{"formula": "transition state of the gas-phase ligand exchange PtH2(CH3)Cp + SiH4 → PtH3Cp + SiH3CH3", "case": "singlet path", "xc": "ωB97X-D3(BJ)", "imag. freq. (abs. value) [cm^-1]": 321, "bond length d_Pt–Si of the additional bond between the two reacting species [angstrom]": 2.28, "MBO(Pt–Si) for the additional bond between reactants 1 and 2": 0.63, "bond length d_Pt–H of the additional bond between the two reacting species [angstrom]": 1.97, "MBO(Pt–H) for the additional bond between reactants 1 and 2": 0.19, "Hirshfeld group charge Q of the atoms originating from the first reactant [e]": -0.08}
{"formula": "transition state of the gas-phase protolysis Rh(C2H4)2Cp + HBr → Rh(C2H4)2Br + CpH", "case": "singlet path", "xc": "ωB97X-D3(BJ)", "imag. freq. (abs. value) [cm^-1]": 310, "Hirshfeld group charge Q of the atoms originating from the first reactant [e]": 0.52}
{"formula": "transition state for the gas-phase protolysis reaction Ga(CH3)2I + HI → Ga(CH3)I2 + CH4", "case": "singlet path", "xc": "ωB97X-D3(BJ)", "imag. freq. (abs. value) [cm^-1]": 957, "bond length d_Ga–H of the additional bond between the two reacting species [angstrom]": 1.90, "MBO(Ga–H) for the additional bond between reactants 1 and 2": 0.12, "Hirshfeld group charge Q of the atoms originating from the first reactant [e]": 0.00}
{"formula": "the transition state of the gas-phase silylation Ta(N(CH3)2)5 + SiH2Cl2 → Ta(N(CH3)2)4(SiHCl2) + HN(CH3)2", "case": "singlet path, step 2 of 2", "xc": "ωB97X-D3(BJ)", "imag. freq. (abs. value) [cm^-1]": 88, "bond length d_Ta–Cl of the additional bond between the two reacting species [angstrom]": 2.84, "MBO(Ta–Cl) for the additional bond between reactants 1 and 2": 0.41, "Hirshfeld group charge Q of the atoms originating from the first reactant [e]": 0.30}